Task: estimate the r2SCAN+rVV10 result for an m-Hf0.5Zr0.5O2 (110) slab in vacuum (P21/c, 8 cation layers) (alternating Hf/Zr planes, 3 extra O in peroxide form per face per 38 Å² cell) (remark: not checked against measurements; the k-mesh can miss a band edge).
Answer: IP (surface with the higher vacuum level) 7.12 eV, IP (surface with the lower vacuum level) 6.61 eV, EEA on the high-vacuum-level side of the film 4.10 eV, electron affinity (E_vac − EC), lower-E_vac surface 3.60 eV and theoretical E_gap (counting any surface states) 3.02 eV